DFT results

Formula, Symmetry, Theory, Mean atomic volume [A^3/atom]
Co8WNbTa2, P-4m2, PBEsol, 12.1
Ba2AgCd4Al3, P-4m2, BEEF-vdW, 27.2